Computed values

Calculations on Ba1 Bi2 F10 O1 (No. 2) with BSE on r²SCAN yield a linear dichroism at the O 1s absorption edge of 8.87 Mb and a redshift of the first oxygen K-edge peak from the conduction band onset by the Bethe-Salpeter equation of 1.3 eV.
Calculations on Bi4 F10 O2 (No. 2) with BSE on r²SCAN yield a linear dichroism at the O 1s absorption edge of 16.37 Mb and a redshift of the first oxygen K-edge peak from the conduction band onset by the Bethe-Salpeter equation of 3.8 eV.
Calculations on 2H-CuAlO$_2$ with BSE on r²SCAN yield a linear dichroism at the O 1s absorption edge of 2.50 Mb and a redshift of the first oxygen K-edge peak from the conduction band onset by the Bethe-Salpeter equation of 0.8 eV.
Calculations on C1 O2 S12 (No. 2) with BSE on r²SCAN yield a linear dichroism at the O 1s absorption edge of 9.28 Mb and a redshift of the first oxygen K-edge peak from the conduction band onset by the Bethe-Salpeter equation of 2.6 eV.
Calculations on F7 O1 P1 (No. 2) with BSE on r²SCAN yield a linear dichroism at the O 1s absorption edge of 24.11 Mb and a redshift of the first oxygen K-edge peak from the conduction band onset by the Bethe-Salpeter equation of 9.3 eV.
With BSE on r²SCAN, we obtain for K6O2Se (P-31m) a linear dichroism at the O 1s absorption edge of 0.55 Mb and a redshift of the first oxygen K-edge peak from the conduction band onset by the Bethe-Salpeter equation of -0.1 eV.
With BSE on r²SCAN, we obtain for B1 F6 N1 O1 (No. 1) a linear dichroism at the O 1s absorption edge of 15.60 Mb and a redshift of the first oxygen K-edge peak from the conduction band onset by the Bethe-Salpeter equation of 7.7 eV.
Calculations on F3 O2 V1 (No. 63) with BSE on r²SCAN yield a linear dichroism at the O 1s absorption edge of 11.72 Mb and a redshift of the first oxygen K-edge peak from the conduction band onset by the Bethe-Salpeter equation of 3.4 eV.